Calculated properties

crystal  case  functional  remark  absolute in-plane polar displacement of the cations with respect to the anions at mid-film [angstrom]  size of the out-of-plane polar shift between the cation and anion sublattices in the middle of the film [angstrom]
a free-standing (110) film of 6 cation layers cut from tetragonal (P42/nmc) ZrO2  indexed on a 3.6 × 3.6 × 5.2 Å cell, with 1 HCl taken up on each face per 26 Å² cell  r²SCAN+rVV10  not checked against measurements; it may have no barrier to the lower form; only metastable  0.074  0.007